Calculated properties

Q: What does WC give for ZnInGaTe$_4$ (I$\bar{4}$, tetragonal)?
A: The volume is 30.8 Å³ per atom.

Task: estimate the r²SCAN+D3(BJ) result for chlorine at the sulfur position (next to 2 Ta and 1 W) in TaW$_2$MoS$_8$ (Pmm2, orthorhombic) (on 1 of 16 sublattice sites).
Answer: lattice parameter a 3.201 angstrom, b 12.31 angstrom, length of lattice vector c 5.554 angstrom, ⟨d$_{NN}$⟩ (dopant site, 3-fold coordination) 2.494 angstrom and change in average atomic volume -0.064 %

Task: estimate the PBE result for a (11-20) film of AuCd (about 8 Å thick, with In for the outermost Cd).
Answer: computed band gap 0.00 eV

Task: estimate the PET-OMat-S (machine-learned potential) result for a neutral silicon-on-copper antisite defect in HfZrCu$_2$Si$_4$ (P4mm, tetragonal) (vs. pure elements, 32 atoms/cell).
Answer: defect formation energy 0.49 eV

Task: estimate the PBE result for NaSrP (P$\bar{6}$2m, hexagonal).
Answer: computed smallest valence-to-conduction band gap at the same k-point 1.242 eV

Q: What does r²SCAN+D3(BJ) give for GeSe2 (C2/c)?
A: The lattice parameter a is 8.102 angstrom, the b is 9.375 angstrom, the length of lattice vector c is 6.153 angstrom, the mass density is 4.386 g/cm³, the mean nearest-neighbor separation is 2.371 angstrom and the mean interatomic distance between germanium and its 4 nearest neighbouring atoms is 2.371 angstrom.
As measured, GeSe2 (amorphous) has a density of 4.16 g/cm³ (293 K).

Task: estimate the PBEsol result for Si$_3$Ge$_2$Sn (P3m1, trigonal).
Answer: lattice parameter a 4.037 angstrom and length of lattice vector c 9.877 angstrom

Task: estimate the LDA result for the (11$\bar{2}$0) surface plane of GaAlPSb (P3m1, trigonal) (8.2 Å thick).
Answer: computed smallest valence-to-conduction band gap at the same k-point 1.198 eV

Task: estimate the r²SCAN result for the (100) surface plane of ordered Si$_{0.5}$Ge$_{0.5}$ (C2/m, monoclinic) (12.8 Å film with H-terminated surfaces).
Answer: VBM depth below vacuum 4.68 eV

Task: estimate the PBE result for TaWN$_2$ (Pmm2, orthorhombic).
Answer: computed band gap 0.00 eV

Q: What does PBE give for lead at the indium position (site 2 of 3) in ordered In$_{1.5}$Al$_{0.5}$O$_3$ (R3, rhombohedral) (on 1 of 12 sublattice sites)?
A: The lattice parameter a is 5.427 angstrom, the length of lattice vector c is 14.25 angstrom, the ⟨d$_{NN}$⟩ (dopant site, 6-fold coordination) is 2.342 angstrom and the change in average atomic volume is 1.202 %.

Q: What does PBE give for zinc at the gallium position in ordered Ga$_{0.25}$Al$_{0.75}$As (P$\bar{4}$m2, tetragonal) (on 1 of 4 sublattice sites)?
A: The computed width of the largest electronic gap close to E$_F$ is 1.252 eV and the computed energy separation between the highest filled and lowest empty states is 0.000 eV.
In the lab, undoped Ga0.25Al0.75As (alloy, F-43m) shows a band gap of 2.0 eV (300 K, indirect, Schottky barrier photoresponse).

Q: What does r²SCAN give for the (110) surface plane of Cs$_2$Ga$_2$Br$_3$Cl$_3$ (Fmm2, orthorhombic) (15.0 Å thick)?
A: The VBM depth below vacuum is 5.68 eV.

Task: estimate the vdW-DF-C09 result for antimony at the molybdenum position in 2H-MoSe$_2$ (P6$_3$/mmc, hexagonal) (on 1 of 8 sublattice sites) (remark: doubtful).
Answer: total spin magnetic moment of the cell 0.353 μ_B and maximum atom-resolved spin moment 0.090 μ_B

Q: What does r²SCAN+D4 give for the (0001) surface of alpha-quartz SiO2 (P3221) (11.0 Å film)?
A: The conduction band minimum below the vacuum level is 4.51 eV.
As measured, SiO2 (amorphous) has an electron affinity of 0.9 eV (300 K, approximate).

Q: What does rSCAN give for ordered Ge$_{0.2}$Si$_{0.8}$ (Cm, monoclinic)?
A: The computed width of the largest electronic gap close to E$_F$ is 0.760 eV and the computed energy separation between the highest filled and lowest empty states is 0.760 eV.
When Ge0.2Si0.8 (alloy, amorphous) is measured, the optical gap is 1.62 eV (film, hydrogenated (a-Si1-xGex:H), glow discharge).

Q: What does SevenNet-l3i5 (machine-learned potential) give for PbSn$_4$Se$_5$ (I4/mmm, tetragonal)?
A: The volume is 28.3 Å³ per atom.

Task: estimate the HSE06 result for a neutral tin-site vacancy in SnGeSSe (R3m, rhombohedral) (calculated in a cell of 28 atoms).
Answer: computed width of the largest electronic gap close to E$_F$ 0.571 eV and computed energy separation between the highest filled and lowest empty states 0.000 eV

Q: What does PBEsol give for a neutral calcium-site vacancy in CaSeO$_4$ (I4$_1$/a, tetragonal) (calculated in a cell of 24 atoms)?
A: The computed width of the largest electronic gap close to E$_F$ is 3.257 eV and the computed energy separation between the highest filled and lowest empty states is 0.000 eV.

Q: What does r²SCAN give for the (100) surface plane of Tl$_2$CdGeTe$_4$ (I$\bar{4}$2m, tetragonal) (4.2 Å thick)?
A: The conduction band minimum below the vacuum level is 4.46 eV.

Q: What does PBE give for the (10$\bar{1}$0) surface plane of TaVC$_2$ (R$\bar{3}$m, rhombohedral) (5.3 Å thick) (remark: doubtful: it includes the strain energy of another functional's geometry)?
A: The γ$_{surf}$ is 3.27 J/m².

Task: estimate the rSCAN result for ScTiN2 (P4/mmm).
Answer: mean density of states in a window of roughly ±0.4 eV centred on E$_F$ 0.274 states/eV per atom

Task: estimate the PET-OMat-S (machine-learned potential) result for RuCoIrNiSi8 (Pmm2).
Answer: enthalpy of formation -0.40 eV atom⁻¹

Q: What does r²SCAN give for a neutral aluminum-site vacancy in LiPtAl$_2$ (Fm$\bar{3}$m, cubic) (calculated in a cell of 32 atoms)?
A: The average outward breathing displacement of the defect's nearest neighbours is -0.242 angstrom and the maximum displacement of a host atom from its unrelaxed position is 0.572 angstrom.